bare Cu(111), reaction Hf(MeCp)2Me(OMe) → C14H19HfO* + H* (by C-H scission; Hf(MeCp)2Me(OMe) = methoxo(methyl)bis(methylcyclopentadienyl)hafnium), 1.48 nm² cell | rev-vdW-DF2//r2SCAN+rVV10 (remark: not checked against measurements) | energy change from isolated reactants to adsorbed products, surface annealed -0.53 eV
OH/NH-covered β-Si3N4(0001), with 6.0 OH nm⁻² and 6.0 NH nm⁻², reaction O-H* + Hf(NMe2)4 → O-Hf(NMe2)3* + HNMe2 (Hf(NMe2)4 = tetrakis(dimethylamido)hafnium) at a full inhibitor layer of bis(dimethylamino)dimethylsilane (bound by SiMe2(NMe2)2 + H* → SiC4H12N* + C2H7N; 2.0 per nm²), 1.50 nm² cell | ωB97M-V//r2SCAN+rVV10 (remark: not checked against measurements; the separated products may be too high; the slab has a lower form) | net reaction energy with reactants and products at infinite separation 0.62 eV